Computed values

fluorinated β-Ga2O3(010), with 11.6 F per nm², ligand transfer F* + SiH4 → H* + SiH3F, which hands H to a top Ga atom (originally bonded to 3 F and 2 O), 1.37 nm² cell / r2SCAN+rVV10 (remark: the surface is metastable, as it has a lower form) / ΔE_ZPE for the barrier measured from the adsorbed state 0.00 eV / difference in zero-point vibrational energy between the transition state and the separated reactants 0.07 eV / ZPVE correction to the adsorption energy before reaction 0.07 eV / zero-point contribution to the reaction energy with reactants and products both at infinite separation 0.04 eV
amorphous SiO2 with 4.1 × 10¹⁴ OH groups/cm², reaction O-H* + Ta(NMe2)5 → O-Ta(NMe2)4* + HNMe2 (first ligand exchange), in-plane supercell area of 1.45 nm² / r2SCAN+rVV10 (remark: one patch of a glass that a learned potential made) / ZPE contribution to E_a (from the adsorbed state) -0.07 eV / vibrational zero-point contribution to the saddle-point energy relative to the reactants at infinite separation -0.09 eV / ZPE contribution to the adsorption energy of the intact reactant -0.02 eV / zero-point contribution to the reaction energy, with reactants and products each at infinite separation 0.00 eV
adsorbate-free InP(110), etch step (*P)2(*PBr)InBr → the surface without it + InBr(g) (InBr leaving; once the site has reacted with 1 Br2), surface area of 1.47 nm² per cell / r2SCAN+rVV10 / ZPVE correction to the reaction barrier -0.05 eV / zero-point vibrational energy correction to the reaction energy, final state the separated products -0.05 eV
adsorbate-free In0.5Ga0.5As(110), etch step Cl2(g) → Cl (on 1 As) + Cl (on 1 Ga) (Cl2 breaking its Cl-Cl bond), simulation cell of 1.46 nm² / r2SCAN+rVV10 (remark: the alloy is an ordered stand-in) / zero-point correction to the activation barrier (from the start of the path) 0.00 eV / transition-state ZPVE relative to that of the separated reactants 0.01 eV / ZPE correction to the reaction energy (separated reactants → product) 0.02 eV
(110)-oriented W surface carrying 50% of a monolayer of O in threefold hollows with 2×1 ordering, reaction Ti(NMe2)4 → Ti(NMe2)3* + NMe2* (dissociative adsorption), A = 1.13 nm² per surface cell / r2SCAN+rVV10 / ZPE(TS) − ZPE(adsorbed state) -0.03 eV / change in the transition-state energy on including ZPE, versus separated reactants 0.02 eV / change in zero-point energy on adsorption, before reaction 0.05 eV / zero-point energy correction to the reaction energy from the separated reactants to the product 0.03 eV
Ge(111) with one H bonded to every outermost Ge atom, etch step (*Ge)3GeCl + H2O(g) → (*Ge)2GeCl(OH) + *GeH (H2O breaking the Ge-Ge back bond), surface area of 1.25 nm² per cell / r2SCAN+rVV10 / ΔE_ZPE for the barrier measured from the adsorbed state -0.13 eV / difference in zero-point vibrational energy between the transition state and the separated reactants -0.07 eV / ZPVE correction to the adsorption energy before reaction 0.05 eV / zero-point energy correction to the reaction energy, from separated reactants to product 0.00 eV
amorphous Si3N4 terminated with 4.3 F atoms and 4.3 NH groups per nm², etch step (*N)2(*NH)SiF + HCl(g) → (*N)(*NH)SiClF + *NH (HCl breaking the Si-N back bond (to *N)), at the silicon atom that originally has one 1.59 Å Si-F bond and 1.69, 1.80 and 1.84 Å Si-N bonds, losing the 1.80 Å bond, 1.16 nm² per cell / r2SCAN+rVV10 (remark: one patch of a glass that a learned potential made; one site of one small amorphous model; the surface is metastable, as it has a lower form) / zero-point vibrational energy (ZPVE) correction to the barrier height from the adsorbed state 0.07 eV / transition-state ZPVE relative to that of the separated reactants 0.12 eV / change in zero-point energy upon adsorption, before reaction 0.05 eV
amorphous HfO2 with 6.7 × 10¹⁴ OH groups/cm², reaction O-H* + Si2Cl6 → O-Si(SiCl3)Cl2* + HCl (first ligand exchange; SiCl3 = trichlorosilyl), in-plane supercell area of 1.19 nm² / r2SCAN+rVV10 (remark: one patch of a glass that a learned potential made; other bonds change too; the saddle covers only part of the step) / ZPE contribution to E_a (from the adsorbed state) -0.02 eV / vibrational zero-point contribution to the saddle-point energy relative to the reactants at infinite separation 0.02 eV
hydroxylated α-Al2O3(0001) (15.3 bridging OH nm⁻²), reaction O-H* + O-Ge(OH)3* → (O)2Ge(OH)2* + H2O (condensation; following O-H* + GeCl4 → O-GeCl3* + HCl and then O-GeCl3* + H2O → O-GeCl2(OH)* + HCl and then O-GeCl2(OH)* + H2O → O-GeCl(OH)2* + HCl and then O-GeCl(OH)2* + H2O → O-Ge(OH)3* + HCl; the grafted Ge is bonded to one O and two OH of the surface), in-plane supercell area of 1.37 nm² / r2SCAN+rVV10 / zero-point vibrational energy correction to the activation barrier -0.09 eV / zero-point contribution to the reaction energy, products at infinite separation -0.12 eV
bare wurtzite ZnO(10-10), ligand transfer O* + TaF5 → O-TaF4* + F*, which hands F to a top Zn atom (originally bonded to 3 O), 1.34 nm² cell / r2SCAN+rVV10 (remark: the saddle may be that of another motion) / ΔE_ZPE for the barrier measured from the adsorbed state -0.02 eV / difference in zero-point vibrational energy between the transition state and the separated reactants 0.01 eV
adsorbate-free Al(111), reaction OH* → O* + H* (ligand's decomposition on a metal; following H2O → OH* + H), A = 1.10 nm² per surface cell / r2SCAN+rVV10 / ZPE correction to E_a -0.18 eV / ZPE(final state) − ZPE(initial state) -0.14 eV
otherwise H-terminated Si(001)-(2×1) with rebonded SB steps, reaction GeH3Cl(g) → GeH3* + Cl* (dissociative adsorption) at two neighbouring rebonded atoms at a step's foot (bare Si and bare Si), A = 4.73 nm² per surface cell / r2SCAN+rVV10 / ZPE(TS) − ZPE(adsorbed state) -0.02 eV / change in the transition-state energy on including ZPE, versus separated reactants -0.01 eV / change in zero-point energy on adsorption, before reaction 0.01 eV / zero-point energy correction to the reaction energy from the separated reactants to the product 0.02 eV
adsorbate-free Ir(111), etch step CH3Cl(g) → CH3 (on 1 Ir) + Cl (on 3 Ir) (CH3Cl breaking its C-Cl bond), surface area of 1.02 nm² per cell / r2SCAN+rVV10 / ΔE_ZPE for the barrier measured from the adsorbed state -0.11 eV / difference in zero-point vibrational energy between the transition state and the separated reactants -0.07 eV / ZPVE correction to the adsorption energy before reaction 0.03 eV / zero-point energy correction to the reaction energy, from separated reactants to product -0.03 eV
otherwise clean AlSb(110), reaction AsH2C(CH3)3(g) + CH3* → AsHC(CH3)3* + CH4(g) (exchange with a surface group; the molecule's H atom bonds to the surface group's C atom, and the rest of the molecule stays on the surface) at a surface Al atom, a neighbouring Sb bears H, 1.61 nm² cell / r2SCAN+rVV10 / ZPE(TS) − ZPE(adsorbed state) -0.07 eV / change in the transition-state energy on including ZPE, versus separated reactants -0.05 eV / change in zero-point energy on adsorption, before reaction 0.02 eV / ΔE_ZPE of the overall reaction, from separated reactants to separated products 0.04 eV
a-InGaZnO4 surface, OH coverage 6.9 nm⁻², reaction O-H* + O-WCl4* → (O)2WCl3* + HCl (later ligand exchange; following O-H* + WCl5 → O-WCl4* + HCl; the grafted W is bonded to one O and one OH of the surface), A = 1.16 nm² per surface cell / r2SCAN+rVV10 (remark: one patch of a glass that a learned potential made; other bonds change too; the initial surface has a lower form; the reference surface relaxed to a lower form; the saddle covers only part of the step; the starting fragment isn't quite the equation's) / ZPE correction to E_a -0.01 eV
clean anatase TiO2 (101) surface, reaction AlCl3 → AlCl2* + Cl* (dissociative adsorption), in-plane supercell area of 1.16 nm² / r2SCAN+rVV10 / ZPE contribution to E_a (from the adsorbed state) 0.00 eV / vibrational zero-point contribution to the saddle-point energy relative to the reactants at infinite separation 0.03 eV / ZPE contribution to the adsorption energy of the intact reactant 0.03 eV / zero-point correction to the reaction energy from the separated reactants to the product 0.04 eV